formula, symmetry, system, method, remark, result
trigonal VNbCN (11-20) surface, P3m1, film thickness 7.2 Å, PBEsol, -, E_vac − E_F 4.0 eV
monoclinic ordered In0.75Ga0.25Se, Cm, -, PBE+D3(BJ), -, length of lattice vector a 16.57 Å; b 3.957 Å; cell length c 6.873 Å; density ρ 5.431 g/cm3; mean NN distance 2.586 Å; lattice parameter β (conventional cell) 97.95 deg
trigonal GaAl2N3, P3m1, "Sn-on-Ga substitution, on 1 of 4 sublattice sites", LDA, doubtful: it includes the strain energy of another functional's geometry, substitution energy 3.2 eV
BeBr2, Ibam, "B substituting for Be, 25% B", PBE, -, net spin magnetic moment per cell 1 Bohr magnetons; maximum atom-resolved spin moment 0.150 Bohr magnetons
orthorhombic HfO2 (001) surface, Pbca, film thickness 5.1 Å, PBEsol, -, VBM depth below vacuum 7.0 eV
Hg2SSe, P3m1, -, PET-MAD-S 1.6 (machine-learned potential), -, bulk modulus B_0 50 GPa
cubic ordered BaZr0.5Ti0.5O3, Fm-3m, "Ta-on-Zr substitution, on 1 of 4 sublattice sites", r2SCAN, -, "length of lattice vector a 8.176 Å; doped-site bond distance d_avg, averaged over the 6 nearest neighbours 2.017 Å; change in cell volume per atom -0.721 %"
tetragonal ordered Hf0.25Zr0.5Ti0.25O2, P-42m, "N-on-O substitution (3-fold site), 12.5% N doping", HSE03, doubtful, theoretical max. energy gap near E_F 2.489 eV
rhombohedral ordered In0.5Al0.5As0.5Sb0.5, R3m, -, PBE, -, mean density of states in a window of roughly ±0.4 eV centred on E_F 0.415 states/eV per atom
monoclinic ordered PtGe0.5Si0.5 (010) surface, P2_1/m, film thickness 7.3 Å, PBEsol, -, mean NN distance 2.397 Å; separation of the film's two opposite outermost atomic planes 5.868 Å; shortest interatomic distance 2.349 Å
trigonal ordered Sn0.375Ge0.625, P3m1, "Tl-on-Sn substitution (site 1 of 3), on 1 of 12 sublattice sites", PBE+D3(BJ), -, substitution energy 0.9 eV
CoCu, P-6m2, "(11-20) surface, 7.4 Å film", PET-OMat-S (machine-learned potential), -, surface energy σ 2.0 J m⁻²